crystal  symmetry  system  theory  remark  result
thermal ALD of Rh on Rh(111) from Rh(Me-amd)(CO)2, then CH3CH(CH3)OH  -  doses: 10 Pa for 2 s then 100 Pa for 10 s, with 5 s purges, Me-amd: N,N'-dimethylacetamidinate  a mean-field microkinetic model on RPBE//rev-vdW-DF2 (worse than guessing on published processes)  this model missed its lab check; the model has no sink for the precursor's carbon, so any that stays limits growth; self-limited growth, with solid C favoured; growth that counts as self-limited may still rise with the dose  net Rh growth per cycle at 300 °C 2.6 atoms/nm²; net Rh growth per cycle at 400 °C 3.4 atoms/nm²
the reaction HCHO* → HCO* + H* on Hf/N-terminated HfN(100)  -  -  r²SCAN+rVV10//rev-vdW-DF2  not checked against measurements; the program warned about an electronic state  ΔrE for separately adsorbed species 0.58 eV
perovskite-type SrTiO3/CaHfO3 superlattice with (111) interfaces  -  1 and 1 cation planes in turn, stress-free  LDA  not checked against measurements  ΔE vs. 0.5 SrTiO3 (perovskite) + 0.5 CaHfO3 (perovskite) 129.9 meV per formula unit
scandium trialuminide  Pm-3m, cubic  vacancy on the Sc sublattice (V_Sc)  GGA-PBEsol  the same calculation in r2SCAN missed its lab check on diffusion in compounds; a lower path may exist  migration energy 3.52 eV; Ea of diffusion including the defect formation energy, stoichiometric compound at 300 °C 4.82 eV
clean Cu(111) surface  -  reaction Hf(NMe2)4 → C8H23HfN4* + H* (by C-H scission; Hf(NMe2)4 = tetrakis(dimethylamido)hafnium) at a full inhibitor layer of CF3COOH (bound by CF3COOH → C2O2F3* + ½ H2; 6.1 per nm²), 1.48 nm² cell, gas at 10 Pa  transition-state theory on rev-vdW-DF2//r²SCAN+rVV10  not checked against measurements; a higher saddle may lie on the way; a surface atom is drawn up, over an unknown barrier; an unconfirmed saddle; the adsorbed precursor is ionized, so this holds only at about one per cell; the inhibitors move aside, over an unknown barrier; with estimated vibrations  Arrhenius Ea of the reaction from the adsorbed state at 250 °C 3.29 eV; log10 of the rate constant from the adsorbed state in s⁻¹ at 250 °C -21.7
gas-phase dissociation SiH3(nBu) → SiH3 + nBu  -  -  ωB97M-V//ωB97X-D3(BJ)  not checked against measurements  BDE(0 K) 3.66 eV
the gas-phase dissociative electron attachment e⁻ + 2-C5F8 → CF3CFCCCF3⁻ + F  -  parent molecule: octafluoro-2-pentyne  r²SCAN-D4//ωB97X-D3(BJ)  not checked against measurements  Eth (thermochemical, 0 K) 1.44 eV
tetragonal (P4mm) BaTiO3(001) sandwiched between RuO2-terminated SrRuO3(001) electrodes under short-circuit conditions  -  17 cation planes thick, ending in BaO, cubic perovskite SrRuO3 strained to fit the film, abrupt single-domain model  PBEsol on r²SCAN+rVV10 geometries  not checked against measurements; sensitive to spin; a band edge may be pinned at the Fermi level  through-thickness electric field in the film (positive along P, negative against it) -2.1 MV/cm
beta-gallium oxide  C2/m, monoclinic  Ge at the Ga position adjacent to a H interstitial defect (Ge_Ga–H_i), in its lowest form at each charge  DD-r²SCAN  not checked against measurements  defect relaxation volume for q = 0 3.5 Å^3; dE_f/dε for biaxial strain in the (001) plane, tension positive, q = 0 -13 meV/%; slope of defect formation energy vs. axial tensile strain, uniaxial stress in the [100] direction, q = 0 -42 meV/%
free pair of neutral zinc and selenium atoms  -  lowest electronic state found, relative to the separate atoms  scalar-relativistic r²SCAN  not checked against measurements  interaction energy ΔE_int at 0.25 Å 10372.3 eV; interaction energy ΔE_int at 0.3 Å 6835.5 eV; interaction energy ΔE_int at 0.35 Å 4506.3 eV; interaction energy ΔE_int at 0.4 Å 3096.6 eV; interaction energy ΔE_int at 0.45 Å 2218.7 eV; interaction energy ΔE_int at 0.5 Å 1619.9 eV
amorphous InGaZnO4 (cooled at 270 K/ps)  -  O atom (neighbours Ga at 1.87 Å (which has 4 O), Zn at 1.95 Å (4 O), Zn at 1.95 Å (3 O), Zn at 2.22 Å (5 O); 3.2 Å from the defect) at an O vacancy (charge +1; the missing O was bonded to 1 In and 2 Zn; nearest metals Zn at 1.9 Å, Zn at 2.0 Å, In at 2.7 Å, Ga at 3.6 Å and Zn at 3.6 Å)  LAK on r²SCAN geometries  a learned potential made the glass; this form is never the stable one in HSE06  local s spin magnetization inside the PAW sphere 0.004 electrons; p-electron spin moment of the atom within its PAW sphere 0.028 electrons
wurtzite AlN with 8.33% Mg and 8.33% Hf on the cation sublattice  -  (0001) film at +1% biaxial strain, one quasi-random Al40Mg4Hf4N48 cell, single domain  LDA  not checked against measurements  second-order elastic constant C11 335 GPa; second-order elastic constant C12 135 GPa; second-order elastic constant C13 121 GPa; second-order elastic constant C33 260 GPa; second-order elastic constant C44 110 GPa
an isolated pair of neutral Li and Bi atoms  -  lowest electronic state found  scalar-relativistic r²SCAN  -  energy of the second-lowest electron configuration found relative to the lowest at r = 2.2 Å 0.40 eV; energy of the second-lowest electron configuration found relative to the lowest at r = 2.4 Å 0.61 eV
wurtzite AlN with 12.5% In and 12.5% Gd on the cation sublattice  -  stress-free, one quasi-random Al36In6Gd6N48 cell, single domain  GGA-PBEsol  not checked against measurements  e33 1.63 C/m2; e31 -0.67 C/m2; e15 -0.42 C/m2; effective piezoelectric stress coefficient e31,f of a clamped film -1.33 C/m2
rubidium interstitial in hydrogenated silicon nitride glass (SiN:H), 20 at.% hydrogen  -  charge +1, mean over cells  r²SCAN  the glass is a bond-switching model; the guest binds to a flaw of the glass in some cells  Bader charge of Rb in the initial-state minimum before the hop 0.83 e; net spin moment at the initial site of the migration path 0 Bohr magnetons; d_min(Rb–X), X = any atom, migration initial state 2.58 Å; deformation energy of the glass, initial site of the hop 0.54 eV
As substituting for Si at the coincidence interface of tetragonal MoSi2(110) with Si-terminated 3C-SiC(111)  -  one solute atom per 0.71 nm², matched at 4:9 surface cells, rotated by 0.1°, SiC strained by -2% and -2.3%  GGA-PBEsol  the same calculation in r2SCAN missed its lab check; an idealized interface, with no sites tried inside the SiC; includes a transfer of charge that parted faces wouldn't have  Rice-Wang embrittlement energy per solute atom, signed negative for embrittlers and positive for cohesion enhancers, solute ending up on the SiC fracture surface -1.28 eV
a-Al2O3 with a surface OH coverage of 7.2 per nm²  -  reaction [CH3O3S]* + MoCl5 → Cl* + [CH3O3S]MoCl4 at a full inhibitor layer of methanesulfonic acid (bound by MeSO3H + OH* → CH3SO3* + H2O; 3.6 per nm²), less one molecule per cell,, 1.11 nm² cell, gas at 10 Pa  transition-state theory on optB88-vdW//r²SCAN+rVV10  not checked against measurements; from a constrained structure, not a true saddle; one patch of a glass that a learned potential made; the slab has a lower form; with estimated vibrations  log10 of the rate constant from the adsorbed state in s⁻¹ at 400 °C 5.9
reaction of SnCl2 with Si2H6 to form Sn(SiH3)Cl and SiH3Cl in the gas phase  -  -  transition-state theory with Eckart tunneling on PBE0-D3(BJ)//ωB97X-D3(BJ)  not checked against measurements  log10 k at 100 °C (high-pressure limit, k in cm³ molecule⁻¹ s⁻¹) -29.2; log10 k at 200 °C (high-pressure limit, k in cm³ molecule⁻¹ s⁻¹) -26.1; log10 k at 300 °C (high-pressure limit, k in cm³ molecule⁻¹ s⁻¹) -24.0; log10 k at 400 °C (high-pressure limit, k in cm³ molecule⁻¹ s⁻¹) -22.6
an isolated pair of neutral Li and Cr atoms  -  lowest electronic state found, spin-unrestricted  scalar-relativistic r²SCAN  -  ⟨S**2⟩ at r = 0.07 Å 3.75; ⟨S**2⟩ at r = 0.1 Å 3.75; ⟨S**2⟩ at r = 0.125 Å 3.75; ⟨S**2⟩ at r = 0.15 Å 3.75; ⟨S**2⟩ at r = 0.2 Å 3.75; ⟨S**2⟩ at r = 0.25 Å 3.75
SiMe3(OH) adsorbed on bare NiSi(010), in the setting Pnma, whose b is the shortest axis  -  coverage 0.89 per nm², intact  r²SCAN+rVV10  the thin slab distorts; the surface is metastable, as it has a lower form  deformation energy of the substrate 0.06 eV; E_def(adsorbate) 0.23 eV; interaction term of the adsorption energy, with adsorbate and surface in their deformed geometries -1.64 eV; Ec^nl contribution to E_ads -0.41 eV
a-SiN:H ([H] = 20 at.%, cell composition Si44N62H26)  -  reaction Si-N + H2 → Si-H + H-N of one molecule with one Si-N bond, mean over 3 typical bonds  rev-vdW-DF2 on r²SCAN+rVV10 geometries  the same calculation in r2SCAN+rVV10 missed its lab check on reaction energies; the glass is a bond-switching model; at some sites the attacked bond doesn't fully break  reaction energy ΔE referenced to the isolated molecule and the bare glass, negative if favorable 1.75 eV
one Ru-for-Si substitution 5.1 Å deep in PtSi(011) with Si termination  -  axes b < a < c, Ru relaxes off the site  r²SCAN+rVV10 on rescaled rev-vdW-DF2 geometries  the same calculation in rev-vdW-DF2 missed its lab check on pure metals  substitutional formation energy E_form (Ru supplied by solid ruthenium, Si removed to solid silicon) 2.64 eV
the gas-phase reaction SeHPh → Se + C6H6  -  -  ωB97M(2)//PBE0-D3(BJ)  not checked against measurements; the program warned about an electronic state; the products need a change of spin  ΔH‡ (298 K), one step 193.6 kJ mol⁻¹
wurtzite Al0.75Sc0.25N with Mg on 6.25% of the cation sites and compensating vacancies on 2.08% of the N sites  -  stress-free, one quasi-random Al33Sc12Mg3N47 cell, lowest unconstrained path found for polarization reversal in 48 formula units  HSE06 on r²SCAN+rVV10 geometries  -  calculated band gap (at the transition state) 2.00 eV
TiN(111), with a full layer of O in the places of the next N, and H on one O in three  -  reaction O-H* + Ru(EtCp)2 → O-Ru(EtCp)* + EtCpH (Ru(EtCp)2 = bis(ethylcyclopentadienyl)ruthenium) at a full inhibitor layer of trimethoxy(propyl)silane (bound by Si(nPr)(OMe)3 + H* → SiC5H13O2* + CH4O; 1.8 per nm²), 1.62 nm² cell  r²SCAN+rVV10  an unconfirmed saddle  q_Bader of the reacting O atom at the transition state -1.23 e; q_Bader of the reacting H atom at the transition state 0.06 e; q_Bader of the reacting Ru atom at the transition state 0.70 e; q_Bader of the reacting C atom at the transition state -0.07 e
4H-silicon carbide  P6_3mc, hexagonal  Ge at the Si position adjacent to O at the C position (Ge_Si–O_C), 4H polytype, charge +2, C3v symmetry, atom: the defect's O, with 3 Si and 1 Ge as neighbours  r²SCAN  -  ωE (stiffest axis, all other atoms clamped) 411 1/cm; Einstein wavenumber along the intermediate principal axis (all other atoms fixed) 407 1/cm; single-atom vibrational frequency in the softest direction with all other atoms frozen 397 1/cm
H2O-loss channel in gas-phase electron ionization of SnH2(OH2) yielding 2 electrons and SnH2⁺ as loosely associated fragments  -  -  B2GP-PLYP-D3(BJ)//ωB97X-D3(BJ)  not checked against measurements  Eth (thermochemical, 0 K) 8.08 eV
N dangling bond (backed by two Si) with added H near the interface of SiO2 on Si3N4 (model 2)  -  1.2 Å into the amorphous Si3N4 from interface 2  HISS  one site in one model; a metastable level in HSE06; the glass itself may hold the carrier; a lower structure may be missing; the same calculation in HSE06 missed its lab check  thermodynamic transition level ε(+2/+1) relative to the valence band maximum of amorphous Si3N4 0.77 eV
boron nitride  F-43m, cubic  Co at the B position (Co_B), in its lowest form at each charge  r²SCAN  not checked against measurements  lowest eigenvalue of the elastic dipole tensor in charge state +1, with the Fermi level at the VBM (positive for lattice expansion) 15.3 eV; median eigenvalue of Pij for q = +1 and EF = Ev (positive = lattice expansion) 15.5 eV; maximum principal elastic dipole, charge +1, EF − E_VBM = 0 (positive for expansion) 25.9 eV
Mo3Al  Pm-3n, cubic  O interstitial defect (O_i), under 1 bar of O2, if no compound forms  r²SCAN  not checked against measurements  log₁₀ solubility of O (O/host atomic ratio) at 100 °C -4.1; log₁₀ solubility of O (O/host atomic ratio) at 400 °C -4.1; log₁₀ solubility of O (O/host atomic ratio) at 800 °C -4.0
Ga-Zn-O in the amorphous phase (Ga:Zn at. ratio 1:2)  -  O atom (bonded to 1 Ga and 3 Zn; 2.87 Å from the defect) at an O vacancy holding two H (charge +2; as one H on metal and a hydroxyl; the missing O was bonded to 1 Ga and 3 Zn; nearest metals Ga at 1.9 Å, Zn at 1.9 Å, Zn at 2.1 Å, Zn at 2.8 Å and Zn at 3.3 Å)  r²SCAN  not checked against measurements; a learned potential made the glass; without the cell's charged background, about 0.2 eV higher per unit of positive charge; with the core hole its sign may differ  initial-state O 1s binding energy relative to the average for oxygen in the defect-free film -0.25 eV; defect-induced initial-state shift in the O 1s binding energy of the same atom -0.18 eV
thermal ALD of RuSi on Ru/Si-terminated CsCl-type RuSi(110) from Ru(C6H6)(chd), then SiH3Cl  -  doses: 10 Pa for 2 s then 100 Pa for 10 s, with 5 s purges, chd: 1,3-cyclohexadiene  a mean-field microkinetic model on rev-vdW-DF2 (worse than guessing on published processes)  this model missed its lab check; growth from the precursor alone may be false; the model has no sink for the precursor's carbon, so any that stays limits growth; some by-products' volatility is assumed; saturation is unsure, as dense layers rebuild the surface; no growth of RuSi, with solid C favoured; that may be false, as this functional puts deposition too far uphill  net Ru growth per cycle at 100 °C 0.00 atoms/nm²; net Si growth per cycle at 100 °C 0.00 atoms/nm²; net Ru growth per cycle at 200 °C 0.00 atoms/nm²; net Si growth per cycle at 200 °C 0.00 atoms/nm²